DFT results

the Ag-Au-Cu-In compound AgAuCu<sub>2</sub>In<sub>8</sub> [I4/mmm, #139] was studied in HSE06, where its enthalpy of formation equals -0.10 eV/atom.